First-principles data

| crystal | space group | system | theory | remark | result |
|---|---|---|---|---|---|
| reaction Zr(CH3O)* → Zr* + CH3O* on Si-terminated ZrSi2(021) (axes c < a < b) | - | - | optB88-vdW//rev-vdW-DF2 | the same calculation in rev-vdW-DF2 missed its lab check; a much lower path may exist | Ea from the adsorbed reactant 1.70 eV |
| gas-phase abstraction Ir(acac)(CO)2 + O → Ir(CH3C(O)CHC(CH2)O)(CO)2 + OH | - | acac: acetylacetonate | transition-state theory with Eckart tunneling on PW6B95-D3(BJ)//ωB97X-D3(BJ) | not checked against measurements | log10(k∞/cm³ molecule⁻¹ s⁻¹) at 100 °C -13.2; log10(k∞/cm³ molecule⁻¹ s⁻¹) at 200 °C -13.0; log10(k∞/cm³ molecule⁻¹ s⁻¹) at 300 °C -12.8; log10(k∞/cm³ molecule⁻¹ s⁻¹) at 400 °C -12.7 |
| oxygen vacancy near the interface of silicon (110) with SiO₂ | - | distance to interface 2 = 3.4 Å, in a-SiO₂, Si coordination number 2 | HSE | one site in one model; the carrier is trapped on other atoms nearby; its rebonding leaves an atom further out short of a bond; this method missed its lab check | A_iso(29Si) of the atom with the highest spin population, q = +1 -246.6 MHz |
| bare Cu(100) | - | one impact of a neutral 50 eV Ar atom, incident along the normal, on a line that passes 0.95 Å from Cu at the top and 1.75 Å from Cu at the top, slab at 0 K, depths below the host's highest atom, negative above it | r2SCAN molecular dynamics | one trajectory, not a mean | potential energy change at 22.8 fs 19.03 eV; potential energy change at 29.3 fs 13.85 eV; potential energy change at 103.9 fs 25.17 eV; potential energy change at 185.5 fs 20.66 eV; potential energy change at 242.4 fs 19.25 eV; potential energy change at 327.8 fs 16.04 eV |
| gas-phase dissociative electron attachment e⁻ + AlMe2(dmp) → AlMe2⁻ + dmp | - | dmp: 3-dimethylaminopropyl | CCSD(T)//ωB97X-D3(BJ) | not checked against measurements | 0 K thermochemical threshold energy 3.48 eV |
| diamond-cubic Ge | Fd-3m | interstitial vanadium (V, which isn't a vacancy), at the measured lattice, charge +1, spin 2, about Td symmetry | PBEsol on HSE06 geometries | not a gapped ground state in this method | total spin population on the Ge atoms 1.56 electrons; total spin population on the V atoms 2.44 electrons |
| a-In–Ga–Zn–O with cation ratio In:Ga:Zn = 2:3:1 | - | Ga atom (bonded to 4 O; 3.34 Å from the defect) at interstitial H (charge +1; as a hydroxyl; nearest metals Ga at 2.5 Å, Ga at 2.6 Å, Ga at 2.6 Å, Zn at 2.7 Å and In at 2.8 Å) | r²SCAN | such values missed their lab check; a learned potential made the glass; the sign means little, as η is near 1 | nuclear quadrupole coupling constant C_Q of ⁷¹Ga -14.4 MHz; quadrupole asymmetry parameter η 0.92 |
| ZnO (wurtzite), Li content 8.33% and Al content 8.33% of cation sites | - | zero stress, single Zn₄₀Li₄Al₄O₄₈ SQS, lowest-energy unconstrained switching path found, 48 f.u. reversed | r2SCAN+rVV10 | - | volume per cation site at the transition state 23.28 Å³; axial ratio c/a at the transition state 1.600; calculated band gap Eg (at the transition state) 1.4 eV |
| amorphous In-Ga-Zn oxide (In:Ga:Zn = 3:2:1) | - | Ga atom (bonded to 4 O and 1 H; to 5 O without the defect; 1.87 Å from the defect) at an O vacancy holding two H (charge 0; as two H on metals; the missing O was bonded to 3 In and 1 Ga; nearest metals In at 2.1 Å, Ga at 2.2 Å, In at 2.4 Å, In at 2.4 Å and Ga at 3.7 Å) | HSE06 on r2SCAN geometries | such values missed their lab check; a learned potential made the glass | nuclear quadrupole coupling constant C_Q of ⁷¹Ga 20.8 MHz |
| amorphous SiO₂ carrying 2.1 O-bound trimethylsilyl groups and 2.1 OH on each square nanometer | - | etch step (*O)3Si(OSi(CH3)3) + HF(g) + H2O(g) → (*O)3SiF + H2O(g) + Si(CH3)3(OH)(g) (HF replacing OSi(CH3)3, with H2O as the proton's relay), at the silicon atom originally bound to oxygen at 1.59, 1.61, 1.65 and 1.65 Å, with the 1.59 Å bond being cleaved, 1.45 nm² slab model | r2SCAN+rVV10 | one patch of a glass that a learned potential made; one site of one small amorphous model; the product has a lower form | length of the new silicon–fluorine bond in the reaction product 1.57 Å |
| threefold-coordinated Ga with a dangling bond, bonded to two Sb and one O, near the interface of Al₂O₃ on the Ga-terminated GaSb(001) surface | - | 0.2 Å into the GaSb from interface 1, the upper cation-terminated (001) face of GaSb against Al2O3, total charge +1, reaction: Ga-H + H on an anion → bare Ga + H2 | r²SCAN | one path at one site in one model; the reactants have a lower arrangement; not checked against measurements | initial state (IS) energy with the zero set at the noninteracting neutral dangling bond, gas-phase H₂ and GaSb valence-band-edge hole 0.07 eV |
| amorphous In-Zn oxide (In:Zn = 2:1) | - | In atom (bonded to 5 O; 3.22 Å from the defect) at interstitial H (charge +1; as a hydroxyl; nearest metals Zn at 2.3 Å, In at 2.6 Å, In at 2.7 Å, In at 2.7 Å and In at 2.8 Å) | HSE06 on r2SCAN geometries | such values missed their lab check, which had only other elements; a learned potential made the glass; the structure isn't a minimum in HSE06 | ¹¹⁵In NMR quadrupolar coupling parameter C_Q -150 MHz |
| tellurium-doped R3m InGaZnO₄ with a dopant concentration of 1.4×10²¹ cm⁻³ (11.1% of the gallium sites) | - | non-SOC calculation, crystal with distinct Ga and Zn layers, ordered array of charge-neutral dopants, local symmetry Cs, undoped lattice constants from r2SCAN | r²SCAN | not checked against measurements; another form is close in energy, and other methods may prefer it | VBM energy of the doped crystal relative to the pristine VBM, after alignment at the host cores 0.006 eV; band-unfolding weight of the VBM state 88 %; fraction of the valence band edge state on tellurium 0.6 %; Ev(minority spin) − Ev(majority spin) 0.011 eV |
| Al₀.₆₇Sc₀.₃₃N (wurtzite), Zn content 2.08% and Hf content 2.08% of cation sites | - | no applied stress, one quasirandom Al₃₀Sc₁₆HfZnN₄₈ supercell, single-domain homogeneous reversal by way of the h-BN-type structure | r²SCAN | not checked against measurements | activation barrier for ferroelectric switching 82.1 meV per formula unit; energy difference between the reversed and initial states at fixed dopant positions 6.3 meV per formula unit; c-axis spontaneous polarization, half the polarization change on switching 108.7 μC/cm2 |
| 4H-SiC | - | C_Si-Cl_C, 4H polytype, charge +2, spin 1/2, on the hexagonal site of Si and the quasi-cubic site of C, about Cs symmetry, nucleus: Si with 4 C at 1.87 to 1.91 Å, 2.61 Å from the atom with the most spin, mean of 2 alike | PBEsol on HSE06 geometries | the isotropic part lacks core polarization | ²⁹Si isotropic hyperfine coupling constant -49.5 MHz; anisotropic HF interaction constant b for ²⁹Si (defined by A∥ = a + 2b) -3.06 MHz |
| OH on the clean rutile GeO₂(110) surface | - | molecularly adsorbed at 0.93 per nm² | HSE06-D3//r2SCAN+rVV10 | not checked against measurements; the program warned about an electronic state; a self-trapped state could be lower; the gap nearly closes, so it's sensitive to the cell and method; depends on the slab's thickness | adsorption energy E_ads (negative = exothermic) -0.55 eV |